Calculations on the reaction TiCpCl3(g) + 2 SiH3CH3(g) → TiSi2(s) + CpH(g) + 2 CH4(g) + 3 HCl(g) with CCSD(T) with measured sublimation enthalpies and rev-vdW-DF2's formation energy of the solid yield an enthalpy change of the reaction at 298 K of 1.95 eV.
With ωB97M-V with measured sublimation enthalpies and rev-vdW-DF2's formation energy of the solid, we obtain for the reaction of one Ti(C₆H₆)₂, one SiCl₄ and 2 H₂, all in the gas phase, to give one solid TiSi plus 2 gaseous C₆H₆ and 4 gaseous HCl (remark: this method missed its lab check) an enthalpy change of the reaction at 298 K of 0.68 eV.
With ωB97M-V with measured sublimation enthalpies, we obtain for the reaction Cu(hfac)(vtms)(g) + 1/2 HCOOH(g) → Cu(s) + Hhfac(g) + vtms(g) + 1/2 CO2(g) (Hhfac: hexafluoroacetylacetone (enol), hfac: hexafluoroacetylacetonate, vtms: vinyltrimethylsilane, SiC5H12) (remark: this method missed its lab check) an enthalpy change of the reaction at 298 K of -0.06 eV.
Calculations on the reaction 1/2 [NiCl2]2(g) + 2/3 SiH3CH3(g) → Ni(s) + 2/3 SiCl3CH3(g) + H2(g) with ωB97M-V with measured sublimation enthalpies (remark: this method missed its lab check) yield an enthalpy change of the reaction at 298 K of -2.36 eV.